DFT results

Task: estimate the PET-OMat-S (machine-learned potential) result for a 2D sheet of NbTe4W (+3% uniaxial strain in its plane, at right angles to a shortest lattice vector).
Answer: strain energy 5.189 meV/atom and 2D uniaxial stress σ (positive in tension) 1.452 N/m

Q: What does PET-MAD-S 1.6 (machine-learned potential) give for Co3Li2O8Ta in R-3m, rhombohedral (+2% uniaxial strain along [0001])?
A: The strain energy is 2.748 meV/atom and the uniaxial stress σ (positive in tension) is 4.535 GPa.

Q: What does SevenNet-l3i5 (machine-learned potential) give for GaAlSb2 in R3m (-2.25% uniaxial strain along [0001])?
A: The strain energy is 2.553 meV/atom and the uniaxial stress σ (positive in tension) is -1.200 GPa.

Q: What does PBEsol+D3(BJ) give for corundum-type indium oxide (+2% biaxial strain in the (0001) plane)?
A: The strain energy is 9.649 meV/atom and the ⟨σ∥⟩ (tension positive) is 5.981 GPa.

Q: What does PET-MAD-S 1.6+D3(BJ) (machine-learned potential) give for LiNaNbO6Ta in R3, rhombohedral (+3.6% biaxial strain in the (0001) plane, other dimensions held)?
A: The strain energy is 22.25 meV/atom and the ⟨σ∥⟩ (tension positive) is 7.824 GPa.

Task: estimate the LDA result for wurtzite GeSi (-1.2% uniaxial strain along [11-20]).
Answer: strain energy 1.562 meV/atom and uniaxial stress σ (positive in tension) -2.040 GPa

Task: estimate the PET-OMat-S (machine-learned potential) result for Mo2N3V in P-6m2, hexagonal (+2.4% biaxial strain in the (11-20) plane).
Answer: strain energy 25.17 meV/atom and ⟨σ∥⟩ (tension positive) 16.84 GPa

Q: What does PBE give for SrMg3 in P63/mmc (+2.25% biaxial strain in the (0001) plane) (remark: doubtful)?
A: The strain energy is 2.643 meV/atom.

Q: What does PBEsol give for GeSnTe2 in P4/mmm, tetragonal (+2% biaxial strain in the (100) plane, other dimensions held)?
A: The strain energy is 8.141 meV/atom and the ⟨σ∥⟩ (tension positive) is 2.262 GPa.

Task: estimate the PBEsol result for PbCdSSe in R3m (-1% uniaxial strain along [0001]).
Answer: strain energy 0.406 meV/atom and uniaxial stress σ (positive in tension) -0.551 GPa

Task: estimate the PET-OMAD-S (machine-learned potential) result for ZrTiPd2Si4 in Pm (-1% biaxial strain in the (100) plane).
Answer: strain energy 1.595 meV/atom and ⟨σ∥⟩ (tension positive) -1.673 GPa

Task: estimate the TPSS result for MgAlSe2I in P2/m (+5.4% shear strain between [001] and [010]).
Answer: strain energy 2.690 meV/atom and shear stress σs 0.581 GPa